Simulation summary

According to HSE, an arsenic vacancy defect in zincblende GaAs (charge 0, spin 1/2, about Cs symmetry, nucleus: Ga with 4 As at 2.45 to 2.46 Å, 4.13 Å from the atom with the most spin) (remark: this charge is never the stable one; the isotropic part lacks core polarization) has a principal ⁶⁹Ga hyperfine value (smallest in size) of 107 MHz, a principal ⁶⁹Ga hyperfine value (middle in size) of 109 MHz and a principal ⁶⁹Ga hyperfine value (largest in size) of 124 MHz.

At the RPBE//r²SCAN+rVV10 level, the reaction HF(g) → HF(surface, split or whole) on α-quartz SiO2(0001) with initially 9.7 Q2 silanols (OH groups) per nm², after 2.8 HF per nm² have adsorbed (1.44 nm^2 surface supercell) (remark: not checked against measurements) shows a mean reaction energy (from zero up to this coverage) of -0.55 eV and a mean reaction energy (from 1.4 per nm² up to this coverage) of -0.58 eV.

According to rev-vdW-DF2, an ordered monolayer of the sulfonic acid C6H6O3S (R-SO3H → RSO3* + H*, R = phenyl, H* on a surface anion) on adsorbate-free α-Al2O3(0001) (remark: not checked against measurements; a small difference, which magnifies errors) has a reaction energy per added molecule (on going from 2.56 to 3.41 per nm², negative if favourable) of -2.6 eV.

At the rev-vdW-DF2 level, PF3 on I-precovered Mo(110) (3.4 I/nm²) (cell cross-section 1.75 nm^2) (remark: this method missed its lab check on clean surfaces) shows an adsorption energy (negative if bound) of -1.62 eV.

According to PBEsol ΔSCF on r²SCAN+rVV10 geometries, a C atom (bonded to 3 H and C; one of 2 alike) of intact adsorbed AlMe2(OiPr) on amorphous InGaZnO4 surface at a coverage of 6.9 OH per nm² (at a coverage of 0.86/nm²) (remark: its lab check passed, but had no case like this; one small patch, and a learned potential made the glass; the surface is metastable, as it has a lower form; a bond of the surface opens) has a core-level C 1s binding energy (from the vacuum level of the adsorbate-free surface, calibrated to one measured line) of 289.38 eV.

At the DLPNO-CCSD(T)/CBS//B3LYP-D4 plus ωB97M-V/SMD solvation level, the aqueous reaction Si(OH)3-CH3 + H2O (Si–C cleavage, low-k organosilicate cluster model) (model with 3 extra explicit waters, reacting associatively in pure water) (remark: this method missed its lab check; in ωB97M-V/SMD it lies below a neighboring minimum, so is no barrier from that side) shows a Gibbs energy of the first transition state relative to the separated reactants (Si-O forms and 2 H transfers, 25 °C) of 121.6 kJ/mol.

At the CCSD(T)//ωB97X-D3(BJ) level, the gas-phase dissociative electron attachment e⁻ + Ir(NH2) → Ir⁻ + NH2 (remark: not checked against measurements) shows a thermochemical threshold energy at 0 K of 1.45 eV.

According to transition-state theory on ωB97M(2)//PBE0-D3(BJ), the gas-phase reaction BiH2(OMe) → BiH3 + HCHO (remark: not checked against measurements) has a log10 of the high-pressure rate constant in s⁻¹ (200 °C) of -11.2, a log10 of the high-pressure rate constant in s⁻¹ (300 °C) of -6.9 and a log10 of the high-pressure rate constant in s⁻¹ (400 °C) of -3.9.

At the a mean-field microkinetic model on r²SCAN+rVV10//rev-vdW-DF2 (worse than guessing on published processes) level, thermal ALD of Ir on Ir(211) from IrF6, then HCOOH (doses: 10 Pa for 2 s then 100 Pa for 10 s, with 5 s purges) (remark: this model missed its lab check; every site acts as a step edge in the model; self-limited growth) shows a net Ir growth per cycle (300 °C) of 0.28 atoms/nm².

At the r²SCAN-D4//ωB97X-D3(BJ) level, the gas-phase dissociative electron attachment e⁻ + Ta(NtBu)(NEtMe)2 → Ta(NtBu)(NEtMe) + NEtMe⁻ (remark: not checked against measurements) shows a thermochemical threshold energy at 0 K of 3.41 eV.

At the r²SCAN+rVV10 level, one Ar atom in organosilicate glass (SiCOH) with CH3/Si = 1 (Si22C22O33H66 model) (static geometry at the minimum-energy site of one simulation cell, centre 2.66 Å from the closest atom of the guest-free glass, closest contact Ar···H = 2.77 Å) (remark: the glass is a bond-switching model) shows a harmonic wavenumber of the guest with the glass held still (highest mode) of 80 cm-1, a harmonic wavenumber of the guest with the glass held still (2nd highest mode) of 60 cm-1 and a harmonic wavenumber of the guest with the glass held still (3rd highest mode) of 50 cm-1.

At the r²SCAN ΔSCF level, an O atom (neighbours Ga at 1.82 Å (which has 4 O), In at 2.18 Å (6 O), In at 2.21 Å (6 O); 2.76 Å from the defect) at an O vacancy (charge 0; the missing O was bonded to 2 In and 1 Zn; nearest metals In at 1.4 Å, In at 2.1 Å, Zn at 2.2 Å, In at 3.2 Å and Zn at 3.3 Å) in amorphous In-Ga-Zn-O (In:Ga:Zn = 5:1:3) (remark: not checked against measurements; a learned potential made the glass) shows a core-level O 1s binding-energy shift (relative to its element's mean in the defect-free film) of 0.20 eV.

According to transition-state theory on rev-vdW-DF2//r²SCAN+rVV10, the reaction [C5H7O2]* + Mo(C6H6)2 → [C5H7O2]Mo(C6H6)* + C6H6 at a full inhibitor layer of acetylacetone (enol) (bound by Hacac → C5H7O2* + ½ H2; 3.4 per nm²), less one molecule per cell, on TiN(100) (clean surface) (supercell area 1.78 nm², p_gas = 10 Pa) (remark: not checked against measurements; with estimated vibrations) has a Arrhenius activation energy of desorption of the gaseous product (250 °C) of 0.30 eV and a log10 of the rate constant of desorption of the gaseous product in s⁻¹ (250 °C) of 12.9.

At the ωB97M-V//ωB97X-D3(BJ) level, the reaction ReO2H(g) + e⁻ → Re(O)H⁻(g) + O(g) (remark: not checked against measurements; a ground state's spin is unsure) shows a thermochemical threshold energy at 0 K of 5.27 eV.

At the GGA-PBEsol level, Ga/Ta co-substituted Pca2₁ Hf0.5Zr0.5O2 (Ga on 3.12% of cation sites, Ta on 3.12% of cation sites) (no applied stress, one quasirandom Hf15Zr15GaTaO64 supercell, lowest-energy route found for polarity inversion of 32 f.u., path unconstrained) (remark: not checked against measurements) shows a switching barrier of 38.8 meV per formula unit.

According to PBEsol ΔSCF on r²SCAN+rVV10 geometries, a surface O atom (bonded to 3 Hf; 3.9 Å below the adsorbate-free surface's top heavy atom) beside intact adsorbed Zr(NMe2)4 on amorphous HfO2 surface at a coverage of 6.7 OH per nm² (at a coverage of 0.84/nm²) (remark: its lab check passed, but had no case like this; one small patch, and a learned potential made the glass; at best metastable, as a reacted form is lower; a bond of the surface opens) has a core-level O 1s binding energy (from the vacuum level of the adsorbate-free surface, calibrated to one measured line) of 534.40 eV and a core-level O 1s binding-energy shift (relative to the substrate's own line) of -0.12 eV.